r2SCAN gives Na2TlAlO4 (space group #82) an ab-plane hole mass of 3.2 m0 and a m*h,∥c of 3.8 m0.